Computed values

Calculations on the Si PKA in SiO$_2$ (low-quartz structure, supercell of 180 atoms at 0 K, struck atom bound to 4 O and launched with 39.1 eV along [0.5 0.5 -1 -0.51], 36° from the vector to a bonded atom, O at forward distance 3.4 Å and lateral offset 0.7 Å, one simulation) with PBEsol on r2SCAN geometries (remark: not checked against measurements) yield a trajectory's peak potential energy above that of the defect-free crystal of 27.52 eV.
Calculations on the O PKA in HfO$_2$ (monoclinic baddeleyite structure, axes a < b < c, β = 99°, bonded to 4 Hf, 192-atom cell at 0 K, kicked about 3° off the line of one of its bonds, towards that neighbour, 3° from pointing at a bonded neighbour, 53° from the c axis, on a line that passes 0.1 Å from the Hf atom 2.1 Å ahead, one trajectory after a recoil of 35.7 eV) with HSE06 on r2SCAN geometries (remark: not checked against measurements; the pseudopotentials are a few % off in the closest collision) yield a trajectory's peak potential energy above that of the defect-free crystal of 32.82 eV.
Calculations on a recoiling Mg atom in MgO [Fm-3m] (bonded to 6 O, 184-atom cell at 0 K, kicked along [-0.1 0.11 -1], 8° from pointing at a bonded neighbour, on a line that passes 0.3 Å from the O atom 2.1 Å ahead, one trajectory after a recoil of 97.2 eV) with HSE06 on r2SCAN geometries (remark: not checked against measurements) yield a trajectory's peak potential energy above that of the defect-free crystal of 66.36 eV.
With r2SCAN molecular dynamics, we obtain for the C PKA in SiC [No. 216] (E$_{PKA}$ = 46.9 eV, single run, coordination 4 Si, 184-atom box, 0 K, recoil angle ≈3° to [$\bar{1}$$\bar{1}$$\bar{1}$] and 3° to a PKA-to-neighbor bond vector, impact parameter b = 0.1 Å for Si 1.9 Å ahead) a potential energy relative to the perfect crystal at 2.46 fs of 12.32 eV, a potential energy relative to the perfect crystal at 3.31 fs of 25.58 eV, a potential energy relative to the perfect crystal at 4.78 fs of 33.29 eV, a potential energy relative to the perfect crystal at 7.37 fs of 6.97 eV, a potential energy relative to the perfect crystal at 11.27 fs of 6.77 eV and a potential energy relative to the perfect crystal at 15.88 fs of 13.46 eV.
Calculations on a recoiling Al atom in Al2O3 (corundum structure, bonded to 6 O, 190-atom cell at 0 K, kicked along [0.57 0.43 -1 -0.31], 3° from pointing at a bonded neighbour, on a line that passes 0.1 Å from the O atom 1.9 Å ahead, one trajectory after a recoil of 39.1 eV) with PBEsol on r2SCAN geometries (remark: not checked against measurements) yield a trajectory's peak potential energy above that of the defect-free crystal of 25.51 eV.
With r2SCAN molecular dynamics, we obtain for the N PKA in AlN [No. 186] (wurtzite phase, primary knock-on atom with 4 Al nearest neighbors, 192-atom simulation cell, T = 0 K, initial velocity along [0.19 0.81 -1 0.17], 14° from the vector to a nearest neighbor, aimed 0.4 Å wide of the Al atom 1.8 Å ahead, one 61.6 eV recoil event) a potential energy relative to the perfect crystal at 2.32 fs of 10.85 eV, a potential energy relative to the perfect crystal at 3.52 fs of 30.25 eV, a potential energy relative to the perfect crystal at 5.47 fs of 25.88 eV, a potential energy relative to the perfect crystal at 8.27 fs of 9.23 eV, a potential energy relative to the perfect crystal at 11.83 fs of 14.70 eV and a potential energy relative to the perfect crystal at 17.12 fs of 21.61 eV.
With r2SCAN molecular dynamics, we obtain for the Si PKA in Si [No. 227] (E$_{PKA}$ = 22.6 eV, single run, coordination 4 Si, 144-atom box, 0 K, recoil angle ≈3° to [$\bar{3}$$\bar{1}$$\bar{1}$] and 57° to a PKA-to-neighbor bond vector, impact parameter b = 0.2 Å for Si 4.5 Å ahead) a potential energy relative to the perfect crystal at 3.63 fs of 1.17 eV, a potential energy relative to the perfect crystal at 5.5 fs of 2.32 eV, a potential energy relative to the perfect crystal at 7.42 fs of 3.49 eV, a potential energy relative to the perfect crystal at 11.45 fs of 5.04 eV, a potential energy relative to the perfect crystal at 16.72 fs of 5.90 eV and a potential energy relative to the perfect crystal at 24.66 fs of 10.69 eV.
With r2SCAN molecular dynamics, we obtain for the Ge PKA in Ge [No. 227] (struck atom bonded to 4 Ge, 17.2 eV transferred, single event, 144 atoms per cell, 0 K, initial momentum along [-1 -0.52 -0.09], 43° off the direction to a bonded atom, Ge lying 3.8 Å downrange at a lateral offset of 1.2 Å) a potential energy relative to the perfect crystal at 664.62 fs of 10.37 eV and a potential energy relative to the perfect crystal at 1002.12 fs of 8.41 eV.
Calculations on a recoiling N atom in Si3N4 (β-Si3N4 structure, off the threefold axes, bonded to 3 Si, 182-atom cell at 0 K, kicked along [-0.28 -0.4 0.68 1], 27° from pointing at a bonded neighbour, on a line that passes 0.5 Å from the N atom 2.8 Å ahead, one trajectory after a recoil of 27.1 eV) with PBEsol on r2SCAN geometries (remark: not checked against measurements) yield a trajectory's peak potential energy above that of the defect-free crystal of 18.57 eV.
With PBEsol on r2SCAN geometries, we obtain for a recoiling Ge atom in SiGe [F-43m] (bonded to 4 Si, 144-atom cell at 0 K, kicked along [0.75 0.4 1], 54° from pointing at a bonded neighbour, on a line that passes 1.3 Å from the Ge atom 3.7 Å ahead, one trajectory after a recoil of 24.8 eV) (remark: not checked against measurements) a trajectory's peak potential energy above that of the defect-free crystal of 15.98 eV.
With r2SCAN molecular dynamics, we obtain for the C PKA in C [No. 227] (struck atom bonded to 4 C, 27.1 eV transferred, single event, 184 atoms per cell, 0 K, initial momentum along [-0.04 -0.73 1], 35° off the direction to a bonded atom, C lying 2.5 Å downrange at a lateral offset of 0.4 Å) a potential energy relative to the perfect crystal at 24.36 fs of 21.93 eV, a potential energy relative to the perfect crystal at 36.13 fs of 20.91 eV, a potential energy relative to the perfect crystal at 55.35 fs of 20.48 eV, a potential energy relative to the perfect crystal at 81.18 fs of 16.63 eV, a potential energy relative to the perfect crystal at 122.09 fs of 15.99 eV and a potential energy relative to the perfect crystal at 180.07 fs of 12.40 eV.
Calculations on the S PKA in WS$_2$ (2H polytype, bonded to 3 W, 150-atom cell at 0 K, at r2SCAN+rVV10's lattice, kicked about 3° off the line of one of its bonds, towards that neighbour, 3° from pointing at a bonded neighbour, 47° from the c axis, on a line that passes 0.1 Å from the W atom 2.4 Å ahead, one trajectory after a recoil of 17.2 eV) with PBEsol on r2SCAN geometries (remark: not checked against measurements) yield a trajectory's peak potential energy above that of the defect-free crystal of 14.76 eV.
With r2SCAN molecular dynamics, we obtain for the Mo PKA in MoS$_2$ (2H polytype, bonded to 6 S, 150-atom cell at 0 K, at r2SCAN+rVV10's lattice, kicked about 3° off the line of one of its bonds, towards that neighbour, 3° from pointing at a bonded neighbour, 130° from the c axis, on a line that passes 0.1 Å from the S atom 2.4 Å ahead, one trajectory after a recoil of 17.2 eV) a potential energy relative to the perfect crystal at 6.91 fs of 2.23 eV, a potential energy relative to the perfect crystal at 8.96 fs of 3.67 eV, a potential energy relative to the perfect crystal at 13.52 fs of 6.71 eV, a potential energy relative to the perfect crystal at 20.47 fs of 6.66 eV, a potential energy relative to the perfect crystal at 30.4 fs of 8.01 eV and a potential energy relative to the perfect crystal at 46.26 fs of 11.59 eV.
With r2SCAN molecular dynamics, we obtain for the Ga PKA in GaN [No. 186] (WZ, PKA coordinated by 4 N, 192 atoms, 0 K, recoil ≈3° off a bond axis and away from that neighbor, 67° to a PKA→bonded neighbor vector, 72° to c, impact parameter b = 1.3 Å for Ga 4.3 Å downrange, single run, E$_{PKA}$ = 24.8 eV) a potential energy relative to the perfect crystal at 57.14 fs of 16.29 eV, a potential energy relative to the perfect crystal at 88.72 fs of 19.56 eV, a potential energy relative to the perfect crystal at 130.83 fs of 19.28 eV, a potential energy relative to the perfect crystal at 193.98 fs of 17.84 eV, a potential energy relative to the perfect crystal at 292.22 fs of 16.13 eV and a potential energy relative to the perfect crystal at 436.08 fs of 15.84 eV.
Calculations on the As PKA in GaAs [No. 216] (144-atom simulation box at 0 K, individual trajectory at recoil energy 14.3 eV, 4 bonded Ga neighbours, impulse along [0.75 0.4 1] at 54° to the direction towards one of them, As atom 3.8 Å forward along the recoil axis and 1.3 Å off it) with PBEsol on r2SCAN geometries (remark: not checked against measurements) yield a trajectory's peak potential energy above that of the defect-free crystal of 10.62 eV.